First-principles data

TiMoSeTe3 (P-6m2) by r2SCAN+rVV10 => density of states within about 0.4 eV of the Fermi energy 0.417 states/eV per atom
silver aluminum telluride (AgAlTe2) (Cm) by HSE06 => density of states within about 0.4 eV of the Fermi energy 0.081 states/eV per atom
Mn3Zn11 (Immm), ε_biax = -1% in the (001) plane by GGA-PBEsol => density of states within about 0.4 eV of the Fermi energy 0.505 states/eV per atom, electron spin polarization in an energy window around E_F -27.70 %, maximum atom-resolved spin moment 3.238 μB, strain energy 1.684 meV atom⁻¹, half-trace of the in-plane stress tensor (compression negative) -2.041 GPa
V3Ti2Se7Te3 (P3m1) by r2SCAN+rVV10 => density of states within about 0.4 eV of the Fermi energy 0.543 states/eV per atom, electron spin polarization in an energy window around E_F 57.36 %, maximum atom-resolved spin moment 1.472 μB
HfTi2PdNi3P4 (Pm), at 8 GPa by GGA-PBEsol => density of states within about 0.4 eV of the Fermi energy 0.358 states/eV per atom
RbReO3Cl (P21/m) by r²SCAN => density of states within about 0.4 eV of the Fermi energy 0.158 states/eV per atom, electron spin polarization in an energy window around E_F -63.69 %
Mo2FePt9 (P4/mmm) by HSE06 => density of states within about 0.4 eV of the Fermi energy 0.545 states/eV per atom, electron spin polarization in an energy window around E_F 23.82 %, maximum atom-resolved spin moment 3.798 μB
Sc4NiPt3Cu4Sn4 (P-43m) by mBEEF => density of states within about 0.4 eV of the Fermi energy 0.342 states/eV per atom
PuRu2Si2 (Fmmm), (001) biaxial strain, ε_∥ = +3.6%, ε_⊥ = 0 by PBEsol+SOC (remark: not the ground state) => density of states within about 0.4 eV of the Fermi energy 1.488 states/eV per atom, maximum atom-resolved spin moment 4.489 μB, magnitude of the largest atomic orbital magnetic moment 2.824 μB
Sb4SeS (P-3m1), on the lattice of Bi4SeS by r2SCAN+rVV10 => density of states within about 0.4 eV of the Fermi energy 0.508 states/eV per atom
Pt8Cu3AgGa4 (Immm), at 2.5 GPa by r²SCAN => density of states within about 0.4 eV of the Fermi energy 0.246 states/eV per atom
KPdAu3C6N6 (P312) by GGA-PBEsol (remark: doubtful: a missing or small moment may come from starting with too little spin, or none) => density of states within about 0.4 eV of the Fermi energy 0.329 states/eV per atom
copper germanate (CuGeO3) (P21/c), ε_biax = +1.5% in the (001) plane by GGA-PBEsol => density of states within about 0.4 eV of the Fermi energy 0.467 states/eV per atom, strain energy 2.707 meV atom⁻¹, half-trace of the in-plane stress tensor (compression negative) 3.091 GPa
Ru3Ag2Ni7 (P3m1) by GGA-PBEsol => density of states within about 0.4 eV of the Fermi energy 1.370 states/eV per atom, electron spin polarization in an energy window around E_F -25.80 %, maximum atom-resolved spin moment 0.637 μB
PbGe14Si (P3m1), at 3 GPa by OFR2 => density of states within about 0.4 eV of the Fermi energy 0.110 states/eV per atom
Th3P4-type La3Te4 by HSE06 => density of states within about 0.4 eV of the Fermi energy 0.582 states/eV per atom